Computed values

Task: estimate the r2SCAN meta-GGA result for the copper silver gallium bromide CuAgGa2Br8 (No. 5) (pressurized to 1.5 GPa).
Answer: lowest optical-branch frequency at the BZ center (negative for an imaginary mode) 30.04 cm^-1, orientationally averaged electronic relative permittivity εr,∞ 3.757 and directionally averaged long-wavelength refractive index 1.938

Q: What does DFT (PBEsol) give for omega-phase Ti?
A: The lowest optical-branch frequency at the BZ center (negative for an imaginary mode) is 139.1 cm^-1.

Task: estimate the r2SCAN meta-GGA result for the rubidium gold silicide RbAu3Si (No. 160).
Answer: lowest optical-branch frequency at the BZ center (negative for an imaginary mode) 46.87 cm^-1

Task: estimate the DFT (PBEsol) result for LaV2CoIr (Cmcm) (on the lattice of LaTi2CoIr).
Answer: lowest optical-branch frequency at the BZ center (negative for an imaginary mode) 96.29 cm^-1

Q: What does PBEsol+SOC give for the Pd-Pt-Au compound Pd2PtAu (No. 123)?
A: The lowest optical-branch frequency at the BZ center (negative for an imaginary mode) is 77.46 cm^-1.

Q: What does DFT (PBEsol) give for Ba2SeH2 (I4/mmm) (+1% biaxial strain in the (100) plane)?
A: The lowest optical-branch frequency at the BZ center (negative for an imaginary mode) is 71.11 cm^-1.

Q: What does r²SCAN+D3(BJ) give for GaCl2Br (No. 12) (pressurized to 4.5 GPa)?
A: The lowest optical-branch frequency at the BZ center (negative for an imaginary mode) is -28.31 cm^-1.

Q: What does DFT (PBEsol) give for the cobalt aluminum lead silicide Co2Al2PbSi (No. 74) (cell parameters taken from Co2Al2SiGe)?
A: The lowest optical-branch frequency at the BZ center (negative for an imaginary mode) is 78.99 cm^-1.